Relaxed structures from a DFT study of the aqueous cleavage of the W-O bond of WO2(OH)-OWO2OH (a cluster model of WO3) by NH2OH (by its O); 3 further explicit waters

They can include metastable forms and fragments. Learned potentials proposed many of the starting structures.

The reactants' complex (11 H, 1 N, 11 O and 2 W atoms, singlet), relaxed in B3LYP-D4 in a continuum of water:
25
pbc="F F F"
O -2.937 0.507 3.196
W -1.938 0.302 1.774
O -2.877 0.778 0.354
O -1.5 -1.412 1.629
O -0.373 1.376 1.911
W 1.277 1.761 1.045
O 1.124 1.573 -0.721
O 2.542 0.68 1.625
O 1.746 3.408 1.401
O -1.037 2.133 -2.164
N -1.726 0.914 -2.116
O 0.323 -2.406 0.127
O 2.497 -2.021 1.385
O 0.529 -0.796 -1.881
H 0.401 -1.812 -0.699
H -1.055 0.119 -2.222
H -2.396 0.907 -2.895
H -0.223 2.005 -1.591
H -2.241 0.817 -1.194
H -0.433 -2.025 0.702
H 1.202 -2.281 0.663
H 2.55 -1.039 1.514
H 2.494 -2.403 2.277
H 0.966 0.007 -1.5
H 1.084 -1.09 -2.62

The products' complex (11 H, 1 N, 11 O and 2 W atoms, singlet), relaxed in B3LYP-D4 in a continuum of water:
25
pbc="F F F"
O 1.629 -2.078 -0.816
W -0.1 -2.49 -0.832
O -0.35 -3.832 -1.932
O -0.695 -3.021 0.876
O -1.003 -1.067 -1.404
W 1.395 1.464 0.399
O 2.446 2.758 0.847
O 1.143 0.417 1.771
O 2.485 0.364 -0.662
O 0.344 1.796 -1.336
N 0.453 0.973 -2.448
O -1.016 -1.029 2.591
O -0.432 2.43 0.982
O -2.154 0.585 0.629
H 0.113 1.486 -3.274
H 2.224 -0.616 -0.726
H -0.137 0.113 -2.276
H -1.135 -1.154 3.545
H 1.434 0.687 -2.603
H -0.181 -0.517 2.471
H -0.821 -2.326 1.59
H -1.206 1.749 0.852
H -0.67 3.23 0.482
H -1.971 0.008 1.404
H -1.797 0.07 -0.13

An intermediate (11 H, 1 N, 11 O and 2 W atoms, singlet), relaxed in B3LYP-D4 in a continuum of water:
25
pbc="F F F"
O -2.556 0.696 1.835
W -1.75 1.427 0.325
O -2.822 2.628 -0.325
O -0.227 2.198 0.743
O -1.415 0.158 -0.965
W -0.407 -1.58 -1.12
O -0.848 -1.882 -2.775
O -1.516 -2.533 -0.183
O 1.155 -2.727 -1.151
O 0.468 -0.884 0.782
N 1.561 -0.039 0.899
O 1.194 -0.069 -1.817
O -1 -0.971 3.04
O 1.024 2.564 -1.812
H 2.144 -0.32 1.7
H 1.599 -2.857 -0.298
H -0.407 -1.048 2.247
H 1.223 0.937 1.033
H 2.123 -0.059 0.031
H 1.778 -0.365 -2.531
H 1.069 0.923 -1.91
H -1.392 -1.85 3.16
H -2.01 0.034 2.395
H 0.656 2.661 -0.91
H 0.356 2.959 -2.395

An intermediate (11 H, 1 N, 11 O and 2 W atoms, singlet), relaxed in B3LYP-D4 in a continuum of water:
25
pbc="F F F"
O -2.42 0.983 1.148
W -1.133 -0.157 1.398
O -1.677 -1.615 0.595
O -1.559 -0.538 3.252
O 0.103 0.434 0.049
W 1.49 -0.119 -1.203
O 2.114 -0.777 -2.913
O 2.147 -1.356 -0.124
O 2.607 1.2 -1.045
O 0.125 0.888 -2.556
N -0.934 1.641 -2.079
O -0.142 -1.81 -1.674
O 0.74 -1.331 2.1
O 0.144 1.476 2.505
H -0.993 1.545 -1.046
H 1.686 -1.557 -3.299
H -0.707 -1.546 -2.418
H -1.823 1.321 -2.491
H -0.809 2.637 -2.315
H -1.018 -1.187 3.727
H -0.755 -1.894 -0.904
H 1.368 -1.456 1.333
H 1.253 -0.882 2.791
H 0.493 2.173 1.926
H -0.301 1.928 3.24

An intermediate (11 H, 1 N, 11 O and 2 W atoms, singlet), relaxed in B3LYP-D4 in a continuum of water:
25
pbc="F F F"
O 1.393 -0.319 2.155
W 1.299 1.228 1.338
O 2.948 1.766 1.239
O 0.782 2.407 2.791
O 1.034 0.561 -0.436
W 0.577 -0.784 -1.731
O 0.269 0.235 -3.108
O 2.159 -1.455 -2.031
O -0.442 -2.374 -2.316
O -1.411 -0.44 -0.812
N -2.266 -1.515 -0.641
O 0.557 -2.118 0.259
O 0.604 3.14 0.15
O -1.002 1.018 1.308
H -3.233 -1.246 -0.875
H -0.001 -3.228 -2.192
H 0.855 3.13 -0.789
H -1.939 -2.275 -1.281
H -2.242 -1.859 0.332
H 1.115 -2.908 0.195
H 0.887 -1.615 1.043
H -0.116 2.343 3.152
H 0.925 3.985 0.506
H -1.49 1.853 1.239
H -1.264 0.471 0.506

An intermediate (11 H, 1 N, 11 O and 2 W atoms, singlet), relaxed in B3LYP-D4 in a continuum of water:
25
pbc="F F F"
O -2.017 1.009 3.03
W -1.027 -0.047 2.045
O -1.73 -1.67 2.042
O 0.591 -0.104 2.744
O -0.91 0.635 0.228
W -0.616 -0.524 -1.724
O 0.029 -1.167 -3.197
O -2.156 -1.307 -1.554
O -1.087 1.207 -2.413
O 0.204 -1.902 -0.415
N -0.53 -3.011 -0.005
O 0.092 3.009 0.235
O 1.43 0.262 -1.293
O 2.183 1.366 0.99
H -1.16 -3.352 -0.747
H -1.716 1.764 -1.928
H -0.59 1.606 0.169
H -1.097 -2.738 0.842
H 0.126 -3.764 0.247
H 0.206 3.381 -0.654
H 0.98 2.678 0.496
H 1.728 0.641 -0.413
H 2.164 -0.27 -1.64
H 1.777 0.855 1.728
H 3.128 1.443 1.187

An intermediate (11 H, 1 N, 11 O and 2 W atoms, singlet), relaxed in B3LYP-D4 in a continuum of water:
25
pbc="F F F"
O -0.698 -2.021 2.921
W -0.746 -1.784 1.01
O -2.436 -1.422 0.825
O -0.565 -3.429 0.487
O -0.165 -0.889 -0.672
W -0.982 0.885 -2.075
O -1.447 -0.391 -3.17
O -1.43 2.348 -2.902
O -2.42 0.852 -0.798
O -0.069 1.98 -0.337
N 1.267 2.356 -0.411
O -0.225 0.329 1.681
O 0.947 0.865 -2.512
O 1.58 -1.767 1.223
H 1.764 2.112 0.46
H -2.571 0.083 -0.209
H 0.759 -1.062 -0.915
H 1.352 3.373 -0.559
H 1.697 1.847 -1.218
H -0.702 0.678 2.449
H 0.095 -2.397 3.337
H 1.943 -1.04 1.757
H 1.318 0.057 -2.897
H -0.241 1.022 0.951
H 1.973 -2.583 1.575

The products' complex (11 H, 1 N, 11 O and 2 W atoms, singlet), relaxed in B3LYP-D4 in a continuum of water:
25
pbc="F F F"
O 1.474 -1.454 -0.477
W -0.185 -2.002 -0.379
O -0.474 -2.777 -1.901
O 0.011 -3.598 0.69
O -1.097 -0.32 -0.778
W 1.373 2.331 0.746
O 2.712 3.321 1.238
O 0.968 1.222 2.044
O 2.359 1.081 -0.347
O 0.302 2.519 -1.056
N 0.431 1.592 -2.085
O -0.258 -1.123 1.75
O 0.014 3.692 1.075
O -2.38 -2.407 0.337
H 0.132 2.027 -2.968
H 2.07 0.131 -0.369
H -0.17 0.761 -1.862
H -1.135 -1.076 2.162
H 1.414 1.278 -2.163
H 0.168 -0.229 1.872
H 0.17 -3.479 1.64
H -3.078 -2.001 -0.204
H -0.85 3.599 0.645
H -2.616 -3.345 0.431
H -1.355 0.257 -0.041

The reactants' complex (11 H, 1 N, 11 O and 2 W atoms, singlet), relaxed in B3LYP-D4 in a continuum of water:
25
pbc="F F F"
O -2.229 1.478 1.334
W -1.435 2.208 -0.062
O -2.435 3.512 -0.675
O 0.121 2.866 0.471
O -1.142 0.887 -1.407
W -0.613 -0.903 -1.754
O -0.617 -1.2 -3.456
O -1.987 -1.779 -1.148
O 0.724 -1.893 -0.835
O 2.008 0.049 1.711
N 2.093 0.959 0.656
O 1.385 0.385 -2.123
O -0.435 -0.397 2.388
O -1.584 -2.725 1.487
H 3.033 1.374 0.677
H 1.656 -1.858 -1.106
H 1.015 -0.114 1.901
H 1.375 1.732 0.727
H 1.954 0.503 -0.268
H 1.213 1.263 -2.505
H 2.053 -0.029 -2.696
H -0.818 -1.256 2.08
H -1.078 0.284 2.088
H -2.428 -2.887 1.937
H -1.83 -2.46 0.576

The reactants' complex (11 H, 1 N, 11 O and 2 W atoms, singlet), relaxed in B3LYP-D4 in a continuum of water:
25
pbc="F F F"
O -2.643 1.062 3.015
W -1.306 1.077 1.878
O -1.611 2.33 0.646
O 0.184 1.467 2.751
O -1.14 -0.6 1.061
W -0.59 -1.73 -0.429
O -1.44 -0.858 -1.692
O -1.58 -3.117 -0.131
O 0.749 -2.662 -1.469
O -0.241 2.236 -1.502
N -1.118 1.722 -2.462
O 1.089 -0.117 -0.63
O 2.187 -0.111 1.842
O 0.838 -2.348 1.265
H -0.648 1.782 -3.376
H 1.489 -2.119 -1.783
H -0.788 2.321 -0.634
H -1.986 2.28 -2.507
H -1.339 0.705 -2.246
H 0.749 0.767 -0.884
H 1.63 0.01 0.188
H 3.077 0.024 2.199
H 1.581 0.527 2.295
H 1.458 -3.042 0.988
H 1.399 -1.605 1.617
